Computed values

1. hexagonal GaN, Fe$_\text{Ga}$-N$_\text{i}$ complex, charge +1, spin 5/2, about C1 symmetry, nucleus: Ga with 4 N at 1.90 to 2.01 Å, 3.47 Å from the atom with the most spin: DD-PBE0 on HSE06 geometries (remark: a state with opposed spins is lower; not HSE06's ground state) ⁶⁹Ga quadrupole coupling constant 50.3 MHz, ∫(ρ↑ − ρ↓) dV over the atom's Voronoi cell 0.036 electrons